DFT results

We ran DFT-PBEsol on ZnNi2Ga [P4/mmm] and found that its formation enthalpy is -0.35 eV atom⁻¹.
We ran DFT-HSE06 on Cd2 Li2 P1 Sb1 [R3m, #160] and found that its effective mass of electrons is 0.07 m_0.
We ran DFT-PBEsol on As1 Ba1 F1 Mg1 [P4/nmm, #129] and found that its atomic volume is 22.5 Å3/atom.
When Na1 O2 Tb1 [I4<sub>1</sub>/amd, #141] (+0.5% isotropic strain within the (001) plane) is calculated with PBEsol+U, the magnetization M is 1.50 μB/atom.
When Al2 As4 In3 Sb1 [R3m, #160] is calculated with PET-MAD-S 1.6 (machine-learned potential), the frequency of the lowest Γ-point optical mode (negative values denote imaginary frequencies) is 31.44 cm⁻¹.
When Mg2 S3 Zn1 [Cc, #9] (with the lattice vectors of Mg<sub>2</sub>ZnSe<sub>3</sub>) is calculated with DFT-HSE06, the computed smallest valence-to-conduction band gap at the same k-point is 3.335 eV.
We ran WC on Ag1 O1 Sc1 Se1 [P4/nmm, #129] and found that its computed smallest valence-to-conduction band gap at the same k-point is 1.038 eV.
We ran PET-OMAD-S (machine-learned potential) on Y2ZnGe3 [P-6m2] and found that its atomic volume is 20.1 Å3/atom.